First-principles data

CsGdMnO$_3$ (No. 63) / DFT-HSE06 / computed least direct gap: 3.29 eV
WFe$_2$Ir (No. 123) / DFT-r2SCAN / formation energy: 0.0 eV/atom
Cs$_2$InSb (No. 38) / r2SCAN+rVV10 shifted to the HSE06 gap / computed onset above band gap: 0.01 eV / onset of direct absorption at 10 per μm: 1.37 eV / efficiency of an ideal solar cell 0.5 μm thick by direct absorption: 18.2 %
Sr4Au2O (I4/mmm) / DFT-r2SCAN / states at the Fermi level per eV per atom of its element (Sr 4d): 0.39 / states at the Fermi level per eV per atom of its element (Au 5d): 0.022 / states at the Fermi level per eV per atom of its element (O 2p): 0.037